compound, space group, system, functional, remark, result
tetragonal Ca₃ZnAg₂, "P4/mmm, #123", -, DFT (PBEsol), -, frequency of the lowest Γ-point optical mode (negative values denote imaginary frequencies) 64.09 cm^-1; e-ph resistivity at 300 K (I ∥ ab) 16.97 μΩ-cm; phonon-limited electrical resistivity ρ_c at 300 K 15.65 μΩ-cm; total EPC strength λ 0.452; electron mean free path (EMFP) at 300 K 6.849 nm
rhombohedral Pb₅Ge₂Si₃, "R3m, #160", -, HSE06 hybrid DFT, doubtful: it includes the strain energy of another functional's geometry, ΔH_f 0.35 eV per atom
tetragonal NaAgPo, "P4/nmm, #129", -, SOGGA, -, ΔH_f -0.35 eV per atom
tetragonal LaPtGeN, "P4/nmm, #129", -, DFT (PBEsol), -, atomic volume 17.2 Å3/atom
TaAu5, P-62m, -, DFT (PBEsol), -, bulk modulus B 197 GPa
rhombohedral BaAg₄Sb₂, "R-3m, #166", -, OFR2, -, density of states within about 0.2 eV of the Fermi energy 0.154 states/eV per atom
monoclinic SrCaCdTeO₆, "Cm, #8", -, MACE-MPA-0+D3(BJ) (machine-learned potential), without LO-TO splitting, highest optical phonon frequency at Γ 700 cm^-1
TaHfVN3, P-6, -, r2SCAN meta-GGA, -, ΔH_f -1.27 eV per atom
monoclinic AlB₂N₃, "Cm, #8", -, SCAN+rVV10, -, computed electronic band gap 3.25 eV
orthorhombic YCN₂F, "Cmcm, #63", -, HSE06 hybrid DFT, -, computed min. direct gap 4.081 eV
tetragonal ZrTi₂Ru, "P4/mmm, #123", -, r2SCAN meta-GGA, -, atomic volume 17.1 Å3/atom
trigonal AcScSeO₆, "P312, #149", -, r2SCAN meta-GGA, -, average electron effective mass 0.57 m0
monoclinic Ca₆Se₃O₂, "C2/m, #12", biaxially strained by -0.5% in the (001) plane, r2SCAN meta-GGA, -, atomic volume 22.5 Å3/atom
Mg2Cd3S5, R-3m, -2% biaxial strain in the (10-10) plane, DFT (PBEsol), -, atomic volume 18.4 Å3/atom
Zr4InGa, I422, -, TM, doubtful: it includes the strain energy of another functional's geometry, ΔH_f -0.37 eV per atom
Ti2Ta2C3, C2/m, on the lattice of Cr2Ta2C3, DFT (PBEsol), without LO-TO splitting, highest optical phonon frequency at Γ 916 cm^-1